DFT results

| Compound | Symmetry | Theory | Remark | Formation energy [eV/atom] | measured |
|---|---|---|---|---|---|
| PbGe2Cl6 | C2/m | PBEsol | - | -0.9 | - |
| intermetallic La₄In₃ | R3̄ | optB88-vdW | - | -0.4 | - |
| intermetallic VNi₇ | P6̄m2 | HSE06 | doubtful: a missing or small moment may come from starting with too little spin, or none | 0.1 | - |
| barium manganese zinc fluoride BaMnZnF₆ | P312 | r2SCAN | - | -3.2 | - |
| tantalum iridium oxide TaIr₃O₈ | R3̄ | TM | - | -1.3 | - |
| Mg₄Sn₄Te₃SSe₄ | P1 | r2SCAN | - | -0.8 | - |
| ScCuO3 | Pbcm | MACE-MPA-0 (machine-learned potential) | - | -2.1 | - |
| BeCu₂GeS₄ | Aem2 | r2SCAN | - | -0.6 | - |
| Ti4ZrSiN2 | P-6m2 | r2SCAN+SOC | - | -1.2 | - |
| K₂VFCl₄ | P4/mmm | PBEsol | - | -2.0 | - |
| CdHg₃S₃Se | R3m | PBEsol | - | -0.2 | - |
| strontium nickel bismuth oxide Sr₃NiBi₂O₉ | P3̄m1 | r2SCAN | - | -1.9 | - |
| MnSO₄ | C2/c | WC | not the ground state; doubtful: it includes the strain energy of another functional's geometry | -1.3 | MnSO4 (Cmcm): formation enthalpy -1064 kJ/mol (298 K) |
| ZrGe | Pnma | SOGGA | - | -1.0 | - |
| LiZnSeH | R3̄m | PET-OMAD-S (machine-learned potential) | - | -0.6 | - |
| CoAu2CuBi2 | C2/m | r2SCAN | doubtful: it includes the strain energy of another functional's geometry | 0.1 | - |
| intermetallic Hf₂Pd₃Au₄ | C2/m | PBEsol | - | -0.6 | - |
| D1a MoNi₄ | - | HSE06 | - | 0.1 | - |
| tin mercury sulfide SnHg₄S₅ | P3m1 | HSE06 | doubtful: it includes the strain energy of another functional's geometry | -0.2 | - |
| intermetallic Sr₄CaCd | P4/mmm | HSE06 | - | -0.1 | - |
| Ca2PdIr3Ge2P2 | C2 | LDA | doubtful: it includes the strain energy of another functional's geometry | -0.8 | - |
| sodium scandium chloride Na₃ScCl₆ | R3 | r2SCAN | - | -2.2 | - |
| Y3Rh2PtIn3 | P-62m | r2SCAN | - | -0.9 | - |
| Sn₂Si₂SbPAs₂ | C2 | r2SCAN | - | 0.1 | - |